| Crystal | Space group | System | Functional | Remark | Principal ¹¹⁹Sn hyperfine value (smallest in size) [MHz] | Principal ¹¹⁹Sn hyperfine value (middle in size) [MHz] | Principal ¹¹⁹Sn hyperfine value (largest in size) [MHz] |
|---|---|---|---|---|---|---|---|
| rutile SnO2 | P4_2/mnm | substitutional molybdenum on the tin site (Mo(Sn)), charge +1, spin 1/2, about D2h symmetry, nucleus: Sn with 6 O at 2.05 to 2.10 Å, 3.21 Å from the atom with the most spin, mean of 2 alike | HSE06 | the isotropic part lacks core polarization | -871 | -877 | -919 |